* bare ruthenium (0001) substrate, band of the symmetric Co-C stretch of CH bonded to two C and Co (one mode per cell) at the reacting site after the step CoCp(CO)2 → Co(C5H5)(CO)* + CO*, 1.0 nm² surface cell: rev-vdW-DF2 (remark: such values missed their lab check in r2SCAN+rVV10; the product may have lower forms) harmonic vibrational frequency 388 cm-1
* bixbyite In₂O₃ (Ia-3, No. 206), oxygen–oxygen defect pair (Oᵢ–Oᵢ), charge -2, C1 symmetry, local vibrational mode: the highest of 5, mainly a stretch of O-O: PBEsol at r2SCAN's lattice (remark: its lab check passed, but had no case like this) harmonic frequency calculated in the 80-atom host supercell with one k-point 890 cm-1
* hexagonal La₂O₃, aluminum–vacancy defect pair (Al_La–V_O), charge +1, at a 6-fold site of O, C1 but nearly Cs symmetry, local vibrational mode: the highest of 4: RPBE at r2SCAN's lattice (remark: its lab check passed, but had no case like this) harmonic frequency 646 cm-1
* hydroxyl-covered (0001) face of alpha-Al₂O₃ with 15.3 bridged OH groups/nm², band of the symmetric C-H stretch of CH3 bonded to Si (3 modes per cell) at the reacting site before the step O-SiMe3* + ZnEt2 → O-ZnEt* + SiMe3Et (earlier: SiMe3(NMe2) binds at O-H and loses NMe2 as HNMe2), 1.4 nm² surface cell: PBEsol (remark: such values missed their lab check in r2SCAN+rVV10) ω_harm (intensity-weighted mean) 2936 cm-1
* zinc-blende SiGe (F-43m, No. 216), tin–fluorine defect pair (Sn_Ge–Fᵢ), an ordered alloy, charge +1, C1 but nearly Cs symmetry, local vibrational mode: the 2nd highest of 5 found about its light atoms, mostly of atoms other than the defect's F: RPBE at r2SCAN's lattice (remark: the defect has a further local mode, which wasn't calculated) harmonic frequency calculated in the 64-atom host supercell with one k-point 421 cm-1
* hafnon (HfSiO₄), silicon–silicon defect pair (Si_Hf–Si_Hf), charge +3, C1 symmetry, local vibrational mode: the highest of 4 found about its light atoms, in a phonon gap: r2SCAN (remark: its lab check passed, but had no case like this; further local modes may be missing) harmonic frequency 759 cm-1, harmonic vibrational frequency ω after ²⁸Si-to-³⁰Si isotopic substitution of the defect's two Si atoms 755 cm-1
* bare InP(110) surface with no adsorbates, band of the torsion of CH3 bonded to N (mixed with the skeletal bend at N bonded to two C and In; skeletal bend at In bonded to N and three P; one mode per cell) at the reacting site after the step SiMe3(NMe2) → SiMe3* + NMe2*, 1.5 nm² surface cell: r2SCAN+rVV10 (remark: the product may have lower forms) harmonic vibrational frequency 314 cm-1
* bare Mo(110), band of the wag of H bonded to Mo and Si (mixed with the motion of the slab's own bonds; one mode per cell) at the reacting site after the step Si2H6 → SiH3* + SiH3*, 1.1 nm² cell: r2SCAN+rVV10 (remark: such values missed their lab check in r2SCAN+rVV10; the product may have lower forms) harmonic vibrational frequency 307 cm-1, harmonic frequency with H replaced by D 252 cm-1
* hexagonal GaN, boron–gallium defect pair (B_Ga–Gaᵢ), charge 0, Cs symmetry, local vibrational mode: the 2nd highest of 4, mostly of atoms other than the defect's B: PBEsol at r2SCAN's lattice harmonic frequency 762 cm-1
* (101)-oriented alpha-cristobalite SiO₂ with 4.9 Q3 Si-OH surface sites per nm², band of the Si-O stretch of OH bonded to Hf and Si (mixed with the torsion of OH bonded to Si; 2 modes per cell) at the reacting site before the step Hf-O-H* + SiH(NMe2)3 → Hf-O-SiH(NMe2)2* + HNMe2 (earlier: HfCl4 binds at O-H and loses Cl as HCl, then H2O replaces the grafted group's Cl with OH, releasing HCl (three times)), 1.6 nm² surface cell: rev-vdW-DF2 (remark: such values missed their lab check in r2SCAN+rVV10) ω_harm (intensity-weighted mean) 821 cm-1
* H-saturated Ge(100)-2×1 (two H per dimer, one on each Ge), band of the rock of CH3 bonded to C (mixed with the rock of CH2 bonded to C and N; the 2nd highest in wavenumber of 3 such; one mode per cell) at the reacting site after the step Ge-H* + Hf(NEtMe)4 → Ge-Hf(NEtMe)3* + HNEtMe, 1.3 nm² surface cell: r2SCAN+rVV10 (remark: the product may have lower forms) harmonic vibrational frequency 791 cm-1, harmonic frequency with H replaced by D 586 cm-1
* bare silver (111) substrate, band of the antisymmetric deformation of CH3 bonded to N (the higher in wavenumber of 2 such; 2 modes per cell) at the reacting site after the step SiMe3(NMe2) → SiMe3* + NMe2*, 1.2 nm² surface cell: PBEsol (remark: such values missed their lab check in r2SCAN+rVV10; the product may have lower forms) ω_harm (intensity-weighted mean) 1414 cm-1